Q: What does PET-OMat-S (machine-learned potential) give for AsCCsY2 (space group P4mm)?
A: The elastic constant C44 is 5.26 GPa and the Poisson's ratio (Hill average) is 0.272.

Task: estimate the MACE-MPA-0 (machine-learned potential) result for gallium phosphide (space group P6_3mc) (lattice parameters set to InP values).
Answer: elastic constant C44 27.77 GPa, Poisson's ratio (Hill average) -0.001, longitudinal speed of sound in a polycrystal 4.227 km/s, transverse speed of sound in a polycrystal 2.991 km/s and elastic Debye temperature 323.1 K
In experiments on unstrained GaP (F-43m), the Poisson's ratio is 0.31 (single crystal), the longitudinal speed of sound is 6.32 km/s (298 K) and the transverse speed of sound is 3.75 km/s. In experiments on unstrained GaP (cubic, F-43m), the Debye temperature is 445 K (300 K).